DFT results

Compound & System & Functional & Remark & Adsorption energy before reaction (negative if bound) [eV] & Reaction energy (from the separated reactants to the separated products) [eV] & Reaction energy (from the separated reactants to the separated products, at the best site found) [eV] & Reaction energy (from the separated reactants to the adsorbed products, before desorption) [eV] & Desorption energy of the gaseous product [eV] \\
\hline
amorphous SiO₂ with an areal OH density of 4.1 groups/nm² & reaction O-H* + Si(nPr)(OMe)3 → O-Si(OMe)3* + C3H8 (first ligand exchange), 1.45 nm² cell & RPBE//r2SCAN+rVV10 & not checked against measurements; one patch of a glass that a learned potential made & 0.05 & -1.39 & -1.33 & -1.11 & -0.29 \\